Ir3Cr (space group Pmmn) was studied in r2SCAN meta-GGA, where its volume equals 13.5 Å³ per atom.
SnAg12GeS2O16 (space group I-4m2) was studied in GGA-PBEsol, where its volume equals 13.8 Å³ per atom.